DFT results

At the r2SCAN level, La₂Ni₃PdGa₂ (space group P3m1, No. 156) shows a color coordinate L* of 79, a color coordinate a* of -2, a CIE b* of 5 and a C* of 6.

At the r2SCAN+rVV10 level, Rb₃Cd₂Br₇ (space group I4/mmm, No. 139) shows an average QTAIM charge of Rb of 0.87 e, an average QTAIM charge of Cd of 1.09 e and an average QTAIM charge of Br of -0.69 e.

At the r2SCAN+U level, K2Fe2O(BO3)2 (space group P321) shows an average QTAIM atomic volume of K of 20.1 Å3, an average QTAIM atomic volume of Fe of 9.8 Å3, an average QTAIM atomic volume of B of 1.8 Å3 and an average QTAIM atomic volume of O of 18.0 Å3.

According to r2SCAN, MgHf2Pd3 (space group P-3m1) has a R at λ = 450 nm of 32 %, a R at λ = 550 nm of 35 %, a R at λ = 633 nm of 52 % and a R at λ = 650 nm of 55 %.

According to r2SCAN, Y₆Rh₅Au (space group Cmmm, No. 65) has a volume-normalized absorption cross section of a small nanosphere in water (400–700 nm) of 24 μm²/μm³ and a volume-normalized absorption cross section of a small nanosphere in water (700–1350 nm) of 6.1 μm²/μm³.

At the r2SCAN+rVV10 level, CsPbScCl6 (space group P312) shows a distance between the nearest scandium and chlorine atoms of 2.50 angstrom, a distance between the nearest lead and chlorine atoms of 2.87 angstrom and a distance between the nearest cesium and chlorine atoms of 3.43 angstrom.

At the r2SCAN level, ScAuAl (space group P-62m, No. 189) shows a C11 of 182 GPa, a C12 of 61.1 GPa, a C13 of 114 GPa, a C33 of 115 GPa and a C44 of 80.0 GPa.

At the r2SCAN level, Ca₂RuGa₃ (space group P6₃/mmc, No. 194) shows a d_NN(Ga–Ga) of 2.64 angstrom, a distance between the nearest ruthenium and gallium atoms of 2.65 angstrom and a distance between the nearest calcium and gallium atoms of 3.09 angstrom.